DFT (PBE) gives hexagonal Hf3Ti6Cr4Ni [P63/mmc] a magnetic moment of 0.00 Bohr magnetons per atom.
DFT (PBE) gives orthorhombic ordered Hf0.5Ti0.5B [Pmc21] ((001) biaxial strain, ε = -1.5%) an atomic volume of 11.6 Å³ per atom.
DFT (PBE) predicts that trigonal NbMoN2 [P-3m1] ((0001) biaxial strain, ε = +0.8%) has an atomic volume of 10.6 Å³ per atom.
r²SCAN+rVV10 gives hexagonal perovskite CsMgCl3 (uniaxially strained by +1.5% along [0001]) a hole effective mass mh* harmonically averaged over directions of 1.885 m_0, an E_strained − E_unstrained of 0.976 meV per atom and a uniaxial stress (tension positive) of 0.917 GPa.
DFT (PBEsol) gives Zr4Cr2C3N3 [P4mm] (spins ferromagnetic) a computed band-gap energy of 0.00 eV.
revPBE gives PdPtS2 [P-3m1] a N(E) within ~0.2 eV of EF of 0.423 states/eV per atom.
DFT (PBE) gives trigonal ScGaAl2O6 [P-3m1] a lowest optical phonon frequency at Γ (imaginary shown as negative) of 113.2 1/cm, an average ε∞ of 3.962, a polarization-averaged long-wavelength refractive index of 1.990 and a Δn (ne − no) of -0.096.
DFT-LDA gives wurtzite InN [P63mc] a lowest optical phonon frequency at Γ (imaginary shown as negative) of 85.29 1/cm.